Calculated properties

YCu2PuO2S2 (P4mm) by r2SCAN -> computed band-gap energy 0.1 eV
monoclinic CsV₂Cl₈ (C2/m) by HSE06 -> computed band-gap energy 0.2 eV
cubic Ra₂CaRuO₆ (Fm-3m) by HSE06 -> computed band-gap energy 1.1 eV
orthorhombic PbVO₂(SeO₃)F (Pbca), at the r2SCAN geometry by G₀W₀@PBE -> computed band-gap energy 4.7 eV [expt.: PbVO2(SeO3)F (orthorhombic): band gap = 2.69 eV]